Computed values

* Hf₃TiSe₅Te₃ [P3m1, no. 156], P = 2 GPa: HSE06 hybrid DFT density of states N(E) averaged over approximately EF ± 0.4 eV 0.191 states/eV per atom
* Sn₂Sb₃As₃ [Fmm2, no. 42]: r2SCAN meta-GGA density of states N(E) averaged over approximately EF ± 0.4 eV 0.384 states/eV per atom, maximum phonon frequency at Γ (simulation cell) 181.8 cm^-1
* Gd₃ZrO [P-4m2, no. 115], -4.5% [001] uniaxial strain: LDA+U density of states N(E) averaged over approximately EF ± 0.4 eV 0.914 states/eV per atom, largest on-site spin moment 6.990 μB
* Ti6HfV2In3 [Cmmm]: DFT (PBEsol) density of states N(E) averaged over approximately EF ± 0.4 eV 1.229 states/eV per atom